DFT results

| compound | case | theory | remark | quadrupole coupling C_Q of ¹⁷O [MHz] |
|---|---|---|---|---|
| amorphous InGaZnO4 | O atom (bonded to 1 In and 2 Zn at 1.92 to 2.04 Å), defect-free, quenched sample 7 | HSE06 on r²SCAN geometries | such values missed their lab check; a learned potential made the glass | 5.97 |